Compound & Space group & System & Theory & Remark & Result \\
\hline
NpOS & P4/nmm & - & r²SCAN & - & net moment 1.0 μB per atom \\
Al6PSb5 & Pmm2 & - & r²SCAN & - & volume 28 Å³ per atom \\
YLu2Sc3Pd6 & Immm & - & PET-MAD-S 1.6 (machine-learned potential) & - & shear modulus (Hill average) 27.95 GPa; Young's modulus (Hill average) 76.06 GPa; Poisson's ratio (Hill average) 0.361; longitudinal speed of sound in a polycrystal 3.829 km/s; transverse speed of sound in a polycrystal 1.788 km/s; elastic Debye temperature 223.9 K \\
Ca$_4$Al$_3$Si & #25 & neutral aluminum-on-silicon antisite, 32-site supercell & r²SCAN & - & density of states within about 0.4 eV of the Fermi level 0.571 states/eV per atom \\
V$_5$GaAl$_2$ (100) surface & #139 & slab thickness = 7.3 Å & BEEF-vdW & - & work function 4.6 eV \\
CoFe (010) surface & #67 & slab thickness = 4.0 Å & DFT-LDA & - & density of states within about 0.2 eV of the Fermi level 1.110 states/eV per atom; spin polarisation near the Fermi level -60.79 %; largest spin moment on one atom 2.675 μB \\
Zr2BTe & P63/mmc & - & r²SCAN & - & elastic constant C33 240.7 GPa; elastic constant C44 107.0 GPa; Poisson's ratio (Hill average) 0.213; longitudinal speed of sound in a polycrystal 5.887 km/s; transverse speed of sound in a polycrystal 3.554 km/s; elastic Debye temperature 435.2 K \\
V2AlC MAX phase & P63/mmc & neutral V-on-Al antisite, 32-atom cell & r²SCAN & - & density of states within about 0.4 eV of the Fermi level 0.553 states/eV per atom \\
Sr$_3$Li$_2$AuSn$_3$ & #155 & - & GGA-PBEsol & - & volume 27 Å³ per atom \\
1T-TiSe$_2$ & - & cadmium-on-titanium substitution, 1-in-9 replacement & r2SCAN+D3(BJ) & - & lattice constant a 3.574 Å; lattice constant c 5.971 Å; mean distance from the doped site to its 6 nearest neighbours 2.727 Å; change in volume per atom 1.009 % \\
Mo2WAl3O12 & C2/m & - & rMS-RPBEl & doubtful: it includes the strain energy of another functional's geometry & energy of formation -2.2 eV per atom \\
Co$_2$PdNi$_6$ (001) surface & #12 & slab thickness = 7.1 Å & GGA-PBEsol & - & work function 4.6 eV \\
Al2MnWO8 & Cmmm & - & AM05 & - & calculated band gap 0.2 eV \\
Ga$_4$Al$_4$P$_5$As$_3$ & #25 & neutral native arsenic interstitial, vs. pure elements, 32 atoms/cell & MACE-MPA-0+D3(BJ) (machine-learned potential) & doubtful: the cell, or its vacuum, may be too small for this result & defect formation energy 2.8 eV \\
Y$_9$In$_3$O$_2$ & #164 & neutral oxygen vacancy, 28-site supercell & vdW-DF-cx & - & density of states within about 0.4 eV of the Fermi level 0.885 states/eV per atom \\
VMo$_2$ & - & (010) slab, approximately 11 Å thick, {110} in cubic notation, with chromium replacing the outermost vanadium & r²SCAN & - & calculated band gap 0.0 eV \\
IrP$_2$ (010) surface & #14 & slab thickness = 8.7 Å & HISS & doubtful: it includes the strain energy of another functional's geometry & surface energy 2.1 J/m² \\
L12 Pd$_3$Sn (311) surface & #221 & slab thickness = 7.2 Å & PET-OMat-S+D3(BJ) (machine-learned potential) & - & surface energy 2.0 J/m² \\
CsScS$_2$ & #160 & neutral sulfur vacancy (site 1 of 2), 28-site supercell & GGA-PBEsol & doubtful: the moment doesn't fit the electron count, so bands are partly filled on this k-mesh & net spin moment of the cell 1.01 μB; largest spin moment on one atom 0.069 μB \\
Rh$_2$NiAl$_3$ (110) surface & #123 & slab thickness = 8.4 Å & GGA-PBEsol & - & calculated band gap 0.0 eV \\
ZrCrMo5P4 & Amm2 & - & SevenNet-l3i5 (machine-learned potential) & - & energy of formation -0.7 eV per atom \\
Ti$_3$TaNb$_3$C$_7$ & #160 & chlorine-on-carbon substitution (site 5 of 7), with 3.57% chlorine & r2SCAN+SOC & doubtful: the average over energy may be far from the value at the Fermi level itself, and can even change the other way & density of states within about 0.4 eV of the Fermi level 0.277 states/eV per atom \\
SrNiGe$_2$ (11$\bar{2}$0) surface & #166 & slab thickness = 8.0 Å & DFT-LDA & doubtful: it includes the strain energy of another functional's geometry & surface energy 1.1 J/m² \\
Y2ZnAl & Fm-3m & Ga substituting for Zn, 1 in 8 & GGA-PBEsol & - & substitution energy -0.6 eV \\